DFT results

Compound; Case; Method; Remark; Result
decomposition of SiCl2I2* into SiCl2I* and I* over the Mo/Si-terminated (110) facet of MoSi2 in its tetragonal phase; -; rev-vdW-DF2; "this method missed its lab check; the barrier may be too low, as DFT didn't follow the whole path"; "activation barrier from the adsorbed reactant 0.29 eV; energy of the transition state relative to the gas-phase reactant -2.49 eV"
Rh(CH2CHCH2)(CO)2* dissociation to Rh(CH2CHCH)(CO)2* + H* on the RhAl(110) surface exposing both Al and Rh; -; optB88-vdW//rev-vdW-DF2; the same calculation in rev-vdW-DF2 missed its lab check; "activation barrier from the adsorbed reactant 1.19 eV; energy of the transition state relative to the gas-phase reactant -1.70 eV"
the reaction cyclo[CH(O)CHCHCHCH]* → (Cp)* + O* on Ir(211); -; optB88-vdW//rev-vdW-DF2; the same calculation in rev-vdW-DF2 missed its lab check; activation barrier from the adsorbed reactant 1.17 eV
the reaction Mo(CH2CHCH2)* → Mo(CH2CHCH)* + H* on Mo(110); -; r2SCAN+rVV10//rev-vdW-DF2; the same calculation in rev-vdW-DF2 missed its lab check; activation barrier from the adsorbed reactant 0.89 eV
CCN* → CN* + C* on Si-terminated PtSi(011) (b < a < c setting); -; RPBE//rev-vdW-DF2; the surface itself rearranges; activation barrier from the adsorbed reactant 2.39 eV
*C2H2 → *CHC + *H on t-WSi2(112) (tetragonal phase, Si-terminated); -; rev-vdW-DF2; this method missed its lab check; "activation barrier from the adsorbed reactant 0.89 eV; energy of the transition state relative to the gas-phase reactant -1.38 eV"
reaction Al(Me-amd)Cl* → Al(Me-amd)* + Cl* on Al-terminated θ-CuAl2(001); Me-amd: N,N'-dimethylacetamidinate; r2SCAN+rVV10//rev-vdW-DF2; the same calculation in rev-vdW-DF2 missed its lab check; activation barrier from the adsorbed reactant 0.79 eV
decomposition of adsorbed CH3C(C)NC(CH3)NC(CH2)CH2 to adsorbed CH3C(N)NC(CH2)CH2 and adsorbed CH3CC on the Cu(111) surface; -; optB88-vdW//rev-vdW-DF2; the same calculation in rev-vdW-DF2 missed its lab check; activation barrier from the adsorbed reactant 0.97 eV
the reaction Al(CH2CHCH2)(N(CH3)2)* → Al(CH2CHCH2)* + N(CH3)2* on Al/Ni-terminated NiAl(110); -; RPBE//rev-vdW-DF2; the saddle has no imaginary mode on a rigid slab; activation barrier from the adsorbed reactant 0.87 eV
H abstraction from CH3C(CH2)CH2* by the Ru(10-11) surface to give tmm* + H*; tmm: trimethylenemethane; optB88-vdW//rev-vdW-DF2; the same calculation in rev-vdW-DF2 missed its lab check; activation barrier from the adsorbed reactant 0.41 eV
the reaction Ti(N(CH3)2)2Cl2* → Ti(N(CH3)2)2Cl* + Cl* on Al-terminated Al3Ti(110); -; r2SCAN+rVV10//rev-vdW-DF2; "the same calculation in rev-vdW-DF2 missed its lab check; may include the slab's own magnetism"; "activation barrier from the adsorbed reactant 0.50 eV; energy of the transition state relative to the gas-phase reactant -1.81 eV"
reaction cyclo[CH(SiH)CHCHCHCH]* → (Cp)* + SiH* on Sc/Si-terminated ScSi(010) (axes c < a < b); -; optB88-vdW//rev-vdW-DF2; "the same calculation in rev-vdW-DF2 missed its lab check; the program warned about an electronic state; the saddle has no imaginary mode on a rigid slab"; activation barrier from the adsorbed reactant 0.27 eV
H loss from SiH3Cl* to give SiH2Cl* and H* on the Si-terminated (210) facet of HfSi (axis convention b < c < a); -; RPBE//rev-vdW-DF2; it probably has a faster way to split; "activation barrier from the adsorbed reactant 0.23 eV; energy of the transition state relative to the gas-phase reactant -0.46 eV"
decomposition of adsorbed C2H5 to adsorbed CH3 and adsorbed CH2 on Ni/Si-terminated NiSi(111); -; rev-vdW-DF2; this method missed its lab check; activation barrier from the adsorbed reactant 2.23 eV
reaction C2* → 2 C* on Al-terminated γ-TiAl(110); -; r2SCAN+rVV10//rev-vdW-DF2; "the same calculation in rev-vdW-DF2 missed its lab check; the saddle has no imaginary mode on a rigid slab; the surface itself rearranges; the barrier may be too low, as DFT didn't follow the whole path; the slab's lower magnetic state isn't used"; activation barrier from the adsorbed reactant 1.01 eV
reaction Al(CH3)(Cp)* → Al(CH3)* + (Cp)* on Al-terminated RuAl(100); -; r2SCAN+rVV10//rev-vdW-DF2; the same calculation in rev-vdW-DF2 missed its lab check; activation barrier from the adsorbed reactant 0.70 eV
surface reaction Al(N(CH3)2)(C2H5)2(ads) → Al(C2H5)2(ads) + N(CH3)2(ads) on the Al termination of Al3Ta(110); -; optB88-vdW//rev-vdW-DF2; the same calculation in rev-vdW-DF2 missed its lab check; "activation barrier from the adsorbed reactant 0.83 eV; energy of the transition state relative to the gas-phase reactant -1.27 eV"
*Co(CH2CCH2) → *Co + *CH2CCH2 on Co(0001); -; optB88-vdW//rev-vdW-DF2; "the same calculation in rev-vdW-DF2 missed its lab check; the program warned about an electronic state"; activation barrier from the adsorbed reactant 0.37 eV
the reaction Mo(NH)F6* → Mo(NH)F5* + F* on Mo/N-terminated β-Mo2N(001); -; optB88-vdW//rev-vdW-DF2; the same calculation in rev-vdW-DF2 missed its lab check; activation barrier from the adsorbed reactant 0.14 eV
HN(CH3)2* → N(CH3)2* + H* on the Si/Ti-terminated C54-TiSi2(131) surface (lattice parameters a < b < c); -; optB88-vdW//rev-vdW-DF2; the same calculation in rev-vdW-DF2 missed its lab check; "activation barrier from the adsorbed reactant 0.93 eV; energy of the transition state relative to the gas-phase reactant -0.81 eV"
SiHF* → SiH* + F* step on the Si-terminated IrSi(011) slab (axes b < a < c); -; RPBE//rev-vdW-DF2; -; activation barrier from the adsorbed reactant 0.42 eV
decomposition of adsorbed CH3NH to adsorbed CH3 and adsorbed NH on Co/Si-terminated CoSi(100); -; rev-vdW-DF2; this method missed its lab check; activation barrier from the adsorbed reactant 1.84 eV
CH3CH(CH3)NCHCH_ads → CH3C(CH3)NCHCH_ads + H_ads on silicon-terminated NiSi2(111); -; RPBE//rev-vdW-DF2; -; activation barrier from the adsorbed reactant 1.55 eV
dissociation of adsorbed CH3CH2OH into adsorbed CH3CHOH and H on Rh(111); -; rev-vdW-DF2; this method missed its lab check; "activation barrier from the adsorbed reactant 0.68 eV; energy of the transition state relative to the gas-phase reactant -0.08 eV"